Computed values

antifluorite Na2Te; PBE; density: 2.92 g/cm³; energy above competing phases: -188 meV/atom; cohesive energy: 2.47 eV/atom [observed: density 2.9 g/cm³, cohesive energy 2.52 eV per atom (heats of formation)]